Simulation summary

We ran r2SCAN+D3(BJ) on Al2S4Te (space group C2/m, no. 12) and found that its density is 3.167 g/cm³, its mean distance to the nearest neighbour is 2.298 Å, its lattice constant a is 12.09 Å, its lattice constant b is 3.721 Å, its lattice constant c is 8.920 Å and its β of the conventional cell is 126.0 °.